Computed values

Within DFT (LDA), SrCa2P2 [P-3m1, no. 164] is found to have a min. optical phonon freq. at Γ (imag. as negative) of 114.1 cm⁻¹.
YScN2 [P3m1, no. 156] was studied in WC, where its calculated VBM–CBM gap equals 0.00 eV.
Ac2O3 [P-3m1, no. 164] (pressurized to 8 GPa) was studied in PET-OMat-S+D3(BJ) (machine-learned potential) (remark: without LO-TO splitting), where its top zone-centre optical mode equals 455 cm⁻¹.
CaTlInBr2Cl2 [Cm, no. 8] was studied in PET-OMAD-S (machine-learned potential), where its heat of formation equals -1.46 eV/atom.
Within DFT-r2SCAN, ordered Sn0.5Ge0.5O2 [I-4m2, no. 119] (-0.8% (001) biaxial strain) is found to have a perpendicular strain ε⊥ along the (001) normal of 0.880 %.
Within DFT-PBEsol, Ca3MgC6 [Pm] is found to have a bulk modulus B of 70 GPa.
AuInTe4 [C2/m, no. 12] was studied in DFT-PBEsol, where its calculated VBM–CBM gap equals 0.00 eV.
SrSnO3 [Cmcm] was studied in DFT-r2SCAN (remark: without LO-TO splitting), where its top zone-centre optical mode equals 680 cm⁻¹.
Within DFT (LDA), Ca2RhLiN [P4/mmm, no. 123] is found to have an average DOS within approximately ±0.2 eV of the Fermi level of 0.501 states/eV per atom.
Within rVV10, ordered Ga0.875Al0.125S [P3m1, no. 156] (uniaxial strain ∥ [11-20]: -0.5%) is found to have an E_strain of 0.173 meV atom⁻¹ and a uniaxial normal stress (compression negative) of -0.496 GPa.
NaRbK2OI2 [I4mm, no. 107] was studied in DFT-HSE06, where its calculated smallest direct gap equals 2.482 eV.
BaBePH [P3m1] was studied in r2SCAN+D3(BJ)-ATM, where its static εr equals 13.9.
AgCdAlTe3 [Cm] was studied in DFT-PBEsol, where its heat of formation equals -0.31 eV/atom.
CsKPbF6 [P312, no. 149] was studied in DFT-r2SCAN, where its density equals 3.835 g/cm^3, its average nearest-neighbor distance equals 2.247 angstrom, its lattice parameter a equals 6.497 angstrom, its c-axis length equals 5.843 angstrom and its mean K-site bond distance (CN = 6) equals 2.641 angstrom.
SnBrI3 [P21] was studied in r2SCAN+D3(BJ) (remark: without LO-TO splitting), where its top zone-centre optical mode equals 254 cm⁻¹.
Zn3Sn2Te5 [C2/m, no. 12] was studied in rev-vdW-DF2, where its average DOS within approximately ±0.2 eV of the Fermi level equals 0.265 states/eV per atom.